Crystal  Case  Method  Remark  Result
bare anatase-phase TiO<sub>2</sub> (101) substrate  Mo atom (bonded to 6 C) of intact adsorbed Mo(CO)6, coverage 0.86 per nm²  r2SCAN ΔSCF on r2SCAN+rVV10 geometries  not checked against measurements; less sure for a transition metal in a compound  Mo 3d5/2 BE shift from Mo bonded to 6 C in gaseous hexacarbonylmolybdenum -0.23 eV; initial-state part of the Mo 3d5/2 shift (relative to Mo bonded to 6 C in gaseous hexacarbonylmolybdenum) 0.74 eV; final-state (screening) part of the Mo 3d5/2 shift (relative to Mo bonded to 6 C in gaseous hexacarbonylmolybdenum) -0.97 eV
AlN(0001) with OH (θ = 3/4) and H<sub>2</sub>O (θ = 1/4) coadsorbed on separate top-layer Al atoms  Mo atom (bonded to 2 O and 2 Cl, and to O of the surface) of intact adsorbed MoO2Cl2, coverage 1.00 per nm²  r2SCAN ΔSCF on r2SCAN+rVV10 geometries  not checked against measurements; the slab has an unscreened polarization field; the surface is metastable, as it has a lower form; less sure, as electrons probably drifted into a level that the hole pulls down; less sure for a transition metal in a compound  Mo 3d5/2 core-level shift (CLS) referenced to Mo with 2 O and 2 Cl neighbors in the free MoO<sub>2</sub>Cl<sub>2</sub> molecule -1.85 eV; ΔBE_final(Mo 3d5/2) (screening term, vs Mo bonded to 2 O and 2 Cl in gas-phase MoO<sub>2</sub>Cl<sub>2</sub>) -1.60 eV
fluorinated m-HfO<sub>2</sub>(001) with 7.6 bridging F/nm²  Mo atom (bonded to 6 F, and to O of the surface) of intact adsorbed MoF6, coverage 0.95 per nm²  r2SCAN ΔSCF on r2SCAN+rVV10 geometries  not checked against measurements; one of several forms of this termination; the surface is metastable, as it has a lower form; partly dissociated, with a bond stretched by over 18%; at best metastable, as a reacted form is lower; less sure, as electrons probably drifted into a level that the hole pulls down; less sure for a transition metal in a compound  ΔBE(Mo 3d5/2) vs. gas-phase MoF<sub>6</sub> (reference Mo bonded to 6 F) -2.47 eV; Mo 3d5/2 final-state shift (screening part only) vs. Mo bonded to 6 F in MoF<sub>6</sub>(g) -2.33 eV
pristine C54 TiSi<sub>2</sub>(001)  Mo atom (bonded to O and 4 Cl, and to 2 Si and Ti of the surface) of intact adsorbed MoOCl4, coverage 0.64 per nm²  r2SCAN ΔSCF on r2SCAN+rVV10 geometries  not checked against measurements; the thin slab distorts; the surface is metastable, as it has a lower form; partly dissociated, with a bond stretched by over 18%; at best metastable, as a reacted form is lower; about the mean of a spin-split line; less sure for a transition metal in a compound  E<sub>B</sub>(Mo 3d5/2) + φ(adsorbate-free surface) − E<sub>B</sub>(Mo 3d5/2 of gaseous MoOCl<sub>4</sub>, site bonded to O and 4 Cl) -7.80 eV; initial-state part of the Mo 3d5/2 shift (relative to Mo bonded to O and 4 Cl in gaseous MoOCl4, after adding the adsorbate-free surface's work function) -4.65 eV; final-state (screening) part of the Mo 3d5/2 shift (relative to Mo bonded to O and 4 Cl in gaseous MoOCl4, after adding the adsorbate-free surface's work function) -3.15 eV
α-cristobalite SiO2(101) with 4.9 single silanols per nm²  Mo atom (in Cl3HMoO2; bonded to 2 O and 3 Cl, and to O of the surface) of the adsorbed product of the step O-MoCl4* + H2O2 → O-MoCl3(OOH)* + HCl (earlier: MoCl5 binds at O-H and loses Cl as HCl), coverage 0.61 per nm²  HSE06 ΔSCF on r2SCAN+rVV10 geometries  not checked against measurements; the product may have lower forms; about the mean of a spin-split line; functionals disagree widely; less sure for a transition metal in a compound  Mo 3d5/2 BE shift from Mo bonded to 6 C in gaseous hexacarbonylmolybdenum 4.25 eV
diamond(111) slab whose top C atoms each bear a single H  Mo atom (in ClMoO2; bonded to 2 O and Cl, and to C of the surface) of the adsorbed product of the step C-H* + MoO2Cl2 → C-MoO2Cl* + HCl, coverage 1.14 per nm²  HSE06 ΔSCF on r2SCAN+rVV10 geometries  not checked against measurements; the product may have lower forms; less sure, as electrons probably drifted into a level that the hole pulls down; less sure for a transition metal in a compound  Mo 3d5/2 core-level shift (CLS) referenced to Mo with 2 O and 2 Cl neighbors in the free MoO<sub>2</sub>Cl<sub>2</sub> molecule -4.10 eV
clean CoSi<sub>2</sub>(111) surface with Si–Co–Si trilayer termination  Mo atom (bonded to 6 F) of intact adsorbed MoF6, coverage 0.91 per nm²  PBEsol ΔSCF on r2SCAN+rVV10 geometries  not checked against measurements; partly dissociated, with a bond stretched by over 18%; at best metastable, as a reacted form is lower; about the mean of a spin-split line; less sure for a transition metal in a compound  E<sub>B</sub>(Mo 3d5/2) + Φ(adsorbate-free surface) − E<sub>B</sub>(Mo 3d5/2 of Mo bonded to 6 F in gas-phase MoF<sub>6</sub>) -8.41 eV
bare Co(0001)  Mo atom (in ClMoO2; bonded to 2 O and Cl, and to Co of the surface) of the adsorbed product of the step MoO2Cl2 → MoO2Cl* + Cl*, coverage 1.19 per nm²  PBEsol ΔSCF on r2SCAN+rVV10 geometries  not checked against measurements; the product may have lower forms; less sure for a transition metal in a compound  Mo 3d5/2 CLS (reference: Mo bonded to 2 O and 2 Cl in MoO<sub>2</sub>Cl<sub>2</sub> gas, adsorbate-free surface WF added) -4.81 eV